First-principles data

Within r2SCAN, Y$_2$Rh$_5$Ga$_4$ (Fmmm, orthorhombic) is found to have an electrons per atom (filled shells, Ga 4p) of 2.1 and a band centre from the Fermi level (filled shells, Ga 4p) of -3.13 eV.
Within r2SCAN, Ca$_2$IrZn$_3$Ge$_4$ (P$\bar{4}$m2, tetragonal) is found to have an electrons per atom (filled shells, Ge 4p) of 3.5 and a band centre from the Fermi level (filled shells, Ge 4p) of -3.47 eV.